DFT results

[DFT-r2SCAN] monoclinic Na2CuP2O7 in C2/c: average on-site force constant of Na = 58 N/m, average on-site force constant of Cu = 231 N/m, average on-site force constant of P = 1016 N/m, average on-site force constant of O = 360 N/m
[r²SCAN+U] monoclinic ScTi2O5 in Cc: average on-site force constant of Sc = 234 N/m, average on-site force constant of Ti = 314 N/m, average on-site force constant of O = 195 N/m
[r²SCAN+rVV10] tetragonal Cd2TeSe in I-42d: average on-site force constant of Cd = 82 N/m, average on-site force constant of Te = 109 N/m, average on-site force constant of Se = 114 N/m
[DFT-r2SCAN] C15 CaRh2: average on-site force constant of Ca = 87 N/m, average on-site force constant of Rh = 116 N/m
[DFT-r2SCAN] betaII-lithium zinc silicate: average on-site force constant of Li = 84 N/m, average on-site force constant of Zn = 185 N/m, average on-site force constant of Si = 726 N/m, average on-site force constant of O = 290 N/m
[DFT-r2SCAN] Na3NiH5 in Cmcm: average on-site force constant of Na = 37 N/m, average on-site force constant of Ni = 321 N/m, average on-site force constant of H = 73 N/m
[r²SCAN+U] triclinic SrVF6 in P-1: average on-site force constant of Sr = 67 N/m, average on-site force constant of V = 562 N/m, average on-site force constant of F = 132 N/m
[r²SCAN+rVV10] orthorhombic SrSnSe3 in Pnma: average on-site force constant of Sr = 57 N/m, average on-site force constant of Sn = 135 N/m, average on-site force constant of Se = 90 N/m